Computed values

wurtzite AlN (P63mc), C on N's site next to C on N's site, in its lowest form at each charge / DD-r2SCAN (remark: not checked against measurements) / minimum principal component of the elastic dipole tensor for q = 0 (positive = expansive) -8.2 eV / intermediate principal elastic dipole component, charge 0 (sign convention: positive = expansive) 13.7 eV / maximum eigenvalue of the elastic dipole tensor Pij for q = 0 (positive = expansive) 18.9 eV